Simulation summary

r²SCAN + Kubo-Greenwood on PBEsol geometries run on TiSi2 (titanium silicide) in Fddd, randomly distributed substitutional Pd on Ti sites, 2.9 defects per 100 lattice sites, i.e. 9% of the Ti sublattice, static lattice, directionally averaged finished: residual resistivity = 120 μΩ cm, residual resistivity per defect concentration = 42 μΩ cm per % of sites
PBEsol + Kubo-Greenwood run on amorphous Ru45W30C25 (a-Ru45W30C25), rapidly cooled from the melt, vibrations excluded (remark: the same calculation in r2SCAN missed its lab check on glasses; some light atoms bonded to each other; a learned potential made the glass) finished: residual resistivity = 140 μΩ cm
r²SCAN + Kubo-Greenwood on PBEsol geometries run on Mo3Si (molybdenum silicide) in Pm-3n, randomly distributed O interstitials, N_defects/N_sites = 6.2/100, static ions, directional average (remark: not checked against measurements; the interstitials may not be on their most stable site; another site could change it twofold or more; not fully relaxed) finished: residual resistivity = 71.4 μΩ cm, residual resistivity per defect concentration = 11 μΩ cm per % of sites
r²SCAN + Kubo-Greenwood on PBEsol geometries run on Al3V intermetallic in I4/mmm, disorder due to antisite defects, D0₂₂, LRO parameter 0.00 (1 = perfect order, 0 = random), FM starting configuration, no lattice vibrations, orientation-averaged, spin channels conducting in parallel (remark: not checked against measurements; spin mixing could raise it; some moments ended antiparallel, which may not be the lowest order; a cell changed shape, which a film might not allow; this functional tends to overestimate metals' moments) finished: residual resistivity = 144 μΩ cm
LDA + Kubo-Greenwood on PBEsol geometries run on Al3Sc in Pm-3m, randomly placed Nb atoms on Sc sites, 2.9 per 100 lattice sites, or 12% of the Sc sites, atoms at rest, averaged over directions (remark: the extrapolation to zero broadening is over 20% unsure) finished: residual resistivity = 14.9 μΩ cm, residual resistivity per defect concentration = 5.2 μΩ cm per % of sites
PBEsol + Kubo-Greenwood run on Al in Fm-3m, randomly placed Nb atoms on Al sites, 2.9 per 100 lattice sites, atoms at rest, averaged over directions finished: residual resistivity = 18.6 μΩ cm, residual resistivity per defect concentration = 6.4 μΩ cm per % of sites
r²SCAN + Kubo-Greenwood on PBEsol geometries run on CuAl2 intermetallic in I4/mcm, randomly distributed substitutional W on Al sites, 2.9 defects per 100 lattice sites, i.e. 4% of the Al sublattice, static lattice, directionally averaged finished: residual resistivity = 48.7 μΩ cm, residual resistivity per defect concentration = 17 μΩ cm per % of sites
r²SCAN + Kubo-Greenwood on PBEsol geometries run on Ru in P63/mmc, randomly distributed substitutional Ta on Ru sites, N_defects/N_sites = 6.2/100, static ions, directional average finished: residual resistivity = 18.7 μΩ cm, residual resistivity per defect concentration = 3.0 μΩ cm per % of sites
r²SCAN + Kubo-Greenwood on PBEsol geometries run on Rh in Fm-3m, randomly distributed substitutional Mo on Rh sites, N_defects/N_sites = 12.0/100, static ions, directional average finished: residual resistivity = 25.2 μΩ cm, residual resistivity per defect concentration = 2.1 μΩ cm per % of sites
PBEsol + Kubo-Greenwood run on CaSi in Cmcm, randomly placed Si atoms on Ca sites, 6.2 per 100 lattice sites, or 12% of the Ca sites, atoms at rest, averaged over directions (remark: the true value may be far higher, owing to localization; the host has few or slow carriers, so it may be off severalfold; many defects may have changed form on relaxing) finished: residual resistivity = 263 μΩ cm, residual resistivity per defect concentration = 42 μΩ cm per % of sites
PBEsol + Kubo-Greenwood run on amorphous Ni60Al15O25 (a-Ni60Al15O25), quenched from the melt, spins initialised parallel, no thermal vibrations, 1/ρ = 1/ρ↑ + 1/ρ↓ (remark: this method missed its lab check on glasses; spin mixing could raise it; its elements have begun to separate, so it may depend on the cell's size; a learned potential made the glass) finished: residual resistivity = 182 μΩ cm
PBEsol + Kubo-Greenwood run on NiAl in Pm-3m, randomly placed Ge atoms on Al sites, 6.1 per 100 lattice sites, or 12% of the Al sites, atoms at rest, averaged over directions finished: residual resistivity = 3.4 μΩ cm, residual resistivity per defect concentration = 0.55 μΩ cm per % of sites
r²SCAN + Kubo-Greenwood on PBEsol geometries run on CoSi2 (cobalt silicide) in Fm-3m, randomly distributed substitutional Al on Si sites, 5.8 defects per 100 lattice sites, i.e. 9% of the Si sublattice, static lattice, directionally averaged finished: residual resistivity = 8.1 μΩ cm, residual resistivity per defect concentration = 1.4 μΩ cm per % of sites
PBEsol + Kubo-Greenwood run on amorphous Ru48Ta12N40 (a-Ru48Ta12N40), rapidly cooled from the melt, vibrations excluded (remark: the same calculation in r2SCAN missed its lab check on glasses; some light atoms bonded to each other; a learned potential made the glass) finished: residual resistivity = 196 μΩ cm
PBEsol + Kubo-Greenwood run on amorphous Ru48W12C40 (a-Ru48W12C40), rapidly cooled from the melt, vibrations excluded (remark: the same calculation in r2SCAN missed its lab check on glasses; some light atoms bonded to each other; a learned potential made the glass) finished: residual resistivity = 162 μΩ cm
PBEsol + Kubo-Greenwood run on Ir in Fm-3m, randomly distributed substitutional F on Ir sites, N_defects/N_sites = 5.8/100, static ions, directional average (remark: many defects may have changed form on relaxing) finished: residual resistivity = 27.3 μΩ cm, residual resistivity per defect concentration = 4.7 μΩ cm per % of sites
r²SCAN + Kubo-Greenwood on PBEsol geometries run on Ni3Al intermetallic in Pm-3m, randomly distributed O interstitials, 12.0 defects per 100 lattice sites, initialized ferromagnetically, no phonons, orientationally averaged, Mott two-current model without spin mixing (remark: not checked against measurements; spin mixing could raise it; any ferromagnetism of this host is weak, and may not be real; this functional tends to overestimate metals' moments) finished: residual resistivity = 150 μΩ cm, residual resistivity per defect concentration = 12 μΩ cm per % of sites
PBEsol + Kubo-Greenwood run on W in Im-3m, randomly placed Ti atoms on W sites, 12.0 per 100 lattice sites, atoms at rest, averaged over directions (remark: the extrapolation to zero broadening is over 20% unsure; spin-orbit coupling, which is left out, would probably raise it) finished: residual resistivity = 12.5 μΩ cm, residual resistivity per defect concentration = 1.0 μΩ cm per % of sites
LDA + Kubo-Greenwood on PBEsol geometries run on Ru2Al3 intermetallic in I4/mmm, randomly distributed substitutional Ru on Al sites, 12.0 defects per 100 total sites or 20% of Al sites, initial moments parallel, no phonons, isotropic average, spin-up and spin-down conductivities summed (remark: spin mixing could raise it; a cell changed shape, which a film might not allow) finished: residual resistivity = 245 μΩ cm, residual resistivity per defect concentration = 20 μΩ cm per % of sites
r²SCAN + Kubo-Greenwood on PBEsol geometries run on Ni5Al3 intermetallic in Cmmm, Al lattice sites left vacant at random, 6.2 defects per 100 total sites or 17% of Al sites, initial moments parallel, no phonons, isotropic average, spin-up and spin-down conductivities summed (remark: spin mixing could raise it; this functional tends to overestimate metals' moments) finished: residual resistivity = 77.2 μΩ cm, residual resistivity per defect concentration = 12 μΩ cm per % of sites
PBEsol + Kubo-Greenwood run on NiSi (nickel silicide) in Pnma, randomly distributed substitutional F on Si sites, 3.1 defects per 100 lattice sites, i.e. 6% of the Si sublattice, static lattice, directionally averaged (remark: a cell changed shape, which a film might not allow) finished: residual resistivity = 83.3 μΩ cm, residual resistivity per defect concentration = 27 μΩ cm per % of sites
PBEsol + Kubo-Greenwood run on Mo3Al intermetallic in Pm-3n, randomly distributed O interstitials, N_defects/N_sites = 12.0/100, static ions, directional average (remark: not checked against measurements) finished: residual resistivity = 135 μΩ cm, residual resistivity per defect concentration = 11 μΩ cm per % of sites
r²SCAN + Kubo-Greenwood on PBEsol geometries run on Ta in Im-3m, randomly distributed substitutional Nb on Ta sites, N_defects/N_sites = 25.0/100, static ions, directional average (remark: spin-orbit coupling, which is left out, would probably raise it) finished: residual resistivity = 2.9 μΩ cm, residual resistivity per defect concentration = 0.12 μΩ cm per % of sites
LDA + Kubo-Greenwood on PBEsol geometries run on NiSi2 (nickel silicide) in Fm-3m, randomly distributed substitutional Al on Si sites, 2.9 defects per 100 lattice sites, i.e. 4% of the Si sublattice, static lattice, directionally averaged (remark: over 15% unsure, as the sampled cells differ; the extrapolation to zero broadening is over 20% unsure) finished: residual resistivity = 6.2 μΩ cm, residual resistivity per defect concentration = 2.1 μΩ cm per % of sites
r²SCAN + Kubo-Greenwood on PBEsol geometries run on Mo in Im-3m, randomly distributed substitutional Pt on Mo sites, N_defects/N_sites = 3.0/100, static ions, directional average finished: residual resistivity = 19.3 μΩ cm, residual resistivity per defect concentration = 6.4 μΩ cm per % of sites